DFT-r2SCAN predicts that Cu$_3$ZnMn$_2$Ge$_2$Se$_8$ (P-4, no. 81) has a density of 5.18 g/cm³, an energy above competing phases of 55 meV/atom, a cohesive energy of 3.45 eV/atom and a states at Fermi level of 0.20 per eV per atom.

DFT-r2SCAN predicts that interstitial boron (B$_{\mathrm{i}}$) in Zr$_2$TaC$_3$ (I4/mmm, no. 139) has a binding energy of one added B atom of -2.58 eV, a volume that one added B atom takes up of 8.4 Å³ and a change of the cell's net moment with one B atom added of 0.00 μB.

r²SCAN+rVV10 predicts that a BiSc$_6$Te$_5$(131) slab (C2/m, no. 12) has a work function of 3.22 eV.

G0W0 with spin-orbit coupling gives AgMg2InTe4 (I-42m) a computed band gap of 2.20 eV.

DFT-r2SCAN gives the (20-1) surface of CuTa2Te4 (C2/m) a work function of 4.90 eV.

r²SCAN+U gives a (10-14) slab of NiSnO$_3$ (nickel(II) stannate) (R-3, no. 148) a surface energy of 1.26 J/m².

RPA, on RPBE's structures predicts that a ScTi$_2$N$_2$(011) slab (Immm, no. 71) has an adsorption energy of CO in the RPA of -2.45 eV.

DFT-HSE06 gives K$_2$Sr(CO$_3$)$_2$ (R-3m, no. 166) a computed band gap of 5.79 eV.

DFT-PBEsol gives gamma-Nb$_4$N$_3$ (I4/mmm, no. 139) a net moment of 0.00 μB per atom.

DFT-r2SCAN predicts that a Ga$_2$SiS(110) slab (I-42d, no. 122) has an ionization potential of 5.33 eV.

DFT-r2SCAN gives a RuIr$_5$(131) slab (Cmmm, no. 65) a surface energy of 2.61 J/m².

DFT-r2SCAN gives KAu$_2$Cd$_4$ (I4/mmm, no. 139) a bulk modulus of 60 GPa.